First-principles data

crystal & case & theory & remark & shift of the vacuum level from the unmodified surface (against the potential deep in the slab) [eV] \\
\hline
reconstructed clean β-Ga$_2$O$_3$(010) surface after replacement of 0.7 O atoms per nm² with 2 Br each & cell area 1.37 nm² & rev-vdW-DF2//r²SCAN+rVV10 & a rebuilt layer, which a real surface needn't reach & -0.83 \\